ordered Nb0.75Ta0.25CoSi in Pmm2, orthorhombic; HISS; calculated bandgap energy: 0.00 eV
AlFeNi2C in P4/mmm; PBEsol; atomic volume: 10.3 Å³/atom